acac ligand transfer from adsorbed Cu(acac)2 to the Cu(111) surface leaving adsorbed Cu(acac), acac: acetylacetonate | optB88-vdW//rev-vdW-DF2 (remark: this method puts whole depositions too far uphill) | reaction energy (each species adsorbed separately) 0.02 eV
reaction dmap* → CH3CHCH2N(CH3)CH3* + O* on Ni/Si-terminated NiSi(111), dmap: 1-dimethylamino-2-propoxide | r2SCAN+rVV10//rev-vdW-DF2 (remark: not checked against measurements) | reaction energy (each species adsorbed separately) -1.32 eV